When In2Ba3O5Se in P4/mmm is calculated with DFT-HSE06, the calculated minimum direct band gap is 1.442 eV. When Ag3Pd2Mg in P6/mmm is calculated with PET-OMat-S (machine-learned potential) (remark: without LO-TO splitting), the highest Γ-point phonon frequency is 271 cm^-1. We ran SOGGA11 on ordered Hg0.75Zn0.25Te in Amm2 (at p = 2 GPa) and found that its calculated minimum direct band gap is 0.522 eV. We ran DFT-PBEsol on SnCdPbTe3 in P3m1 (remark: without LO-TO splitting) and found that its highest Γ-point phonon frequency is 129 cm^-1. When ordered Al2Se2.5S0.5 in P1 is calculated with DFT-HSE06, the ω_max(Γ) of the simulation cell is 431.9 cm^-1 and the ΔH_mix relative to Al2Se3 (Cc) and Al2S3 (Cc) is 5.833 meV atom⁻¹. We ran DFT (LDA) on PbGe2Si5 in P3m1 and found that its lowest optical phonon frequency at Γ (imaginary shown as negative) is 40.68 cm^-1. We ran DFT-PBEsol on ordered In0.5Al0.5N in Pmm2 (remark: without LO-TO splitting) and found that its highest Γ-point phonon frequency is 731 cm^-1. When PbSr4S5 in I4/m is calculated with GLLB-SC, the harmonic average of the effective mass of holes over crystal directions is 0.517 mₑ. When ZnHgBeS3 in Imm2 (biaxial ε_∥ = -0.75%, (100) plane) is calculated with DFT-r2SCAN, the lowest optical phonon frequency at Γ (imaginary shown as negative) is 33.06 cm^-1, the direction-averaged optical dielectric constant is 6.247 and the directionally averaged long-wavelength refractive index is 2.499. We ran DFT-r2SCAN on Hf2Al in P63/mmc (on the lattice of Nb2Al) and found that its room-temperature resistivity is 38.2 micro-ohm cm. When GeSiC in P3m1 (at p = 12 GPa) is calculated with GFN1-xTB (tight binding), the electronic density of states near the Fermi level (within about 0.2 eV) is 0.235 states/eV per atom. When Ca3Na3AsSb2 in P-62m is calculated with rVV10, the lowest optical phonon frequency at Γ (imaginary shown as negative) is 71.59 cm^-1. When NiRu2Mo in P-6m2 is calculated with DFT-HSE06, the electronic density of states near the Fermi level (within about 0.2 eV) is 0.948 states/eV per atom, the mean magnitude of the group velocity on the Fermi surface is 3.712 10⁵ m/s, the shear modulus (VRH average) is 114.0 GPa, the E_Hill is 301.3 GPa, the elastic stiffness constant C11 is 436.0 GPa and the elastic stiffness constant C12 is 205.0 GPa. When zinc tantalate in C2/m is calculated with AM05, the electron effective mass is 0.89 mₑ. When PtRuSc2 in P4/mmm (biaxial ε_∥ = +3%, (100) plane) is calculated with SOGGA (remark: doubtful), the electronic density of states near the Fermi level (within about 0.2 eV) is 0.247 states/eV per atom and the mean magnitude of the group velocity on the Fermi surface is 4.980 10⁵ m/s. We ran DFT-PBEsol on PdMoHf2 in Fm-3m and found that its lowest optical phonon frequency at Γ (imaginary shown as negative) is 148.9 cm^-1, its electron-phonon coupling constant λ is 0.110 and its electron mean free path at 300 K is 19.49 nm. When NaCd2GaO4 in I-42m is calculated with PBEsol+U (remark: doubtful), the ε(0) is 9.3. When Al6LuY in P-6m2 is calculated with PET-OMat-S (machine-learned potential) (remark: without LO-TO splitting), the highest Γ-point phonon frequency is 307 cm^-1. When Ga2InNAs2 in Cm is calculated with DFT-r2SCAN, the calculated density is 5.824 g/cm3, the mean nearest-neighbour distance is 2.180 Å, the a is 12.77 Å, the lattice parameter b is 3.804 Å, the unit cell dimension c is 5.370 Å and the β angle of the conventional unit cell is 113.9 degrees. We ran DFT-PBEsol on InYP2O8 in I-4m2 and found that its polycrystalline longitudinal elastic wave velocity v_l is 6.933 km/s, its isotropic aggregate V_S is 3.615 km/s and its θ_D from the mean sound velocity is 533.5 K. When Li2KF3 in I4/mmm is calculated with r2SCAN+D3(BJ), the lowest optical phonon frequency at Γ (imaginary shown as negative) is 112.6 cm^-1, the direction-averaged optical dielectric constant is 1.998, the directionally averaged long-wavelength refractive index is 1.414 and the linear birefringence (e-ray index minus o-ray index) is 0.001. We ran optB88-vdW on PdY in Cmcm (remark: doubtful: it includes the strain energy of another functional's geometry) and found that its formation enthalpy is -0.97 eV/atom. Measurements on PdY (phase not stated) find a formation enthalpy of -190 kJ/mol, or -0.984 eV/atom (298 K, high temperature calorimetry). When Al2Ca2Se5 in P-3m1 (biaxial ε_∥ = +0.5%, (0001) plane) is calculated with MACE-MPA-0+D3(BJ) (machine-learned potential), the total energy per atom referenced to zero strain is 0.346 meV atom⁻¹ and the mean biaxial stress (tension positive) is 0.425 GPa. We ran TASK on K3RbFr2H6 in Cm and found that its calculated minimum direct band gap is 4.675 eV.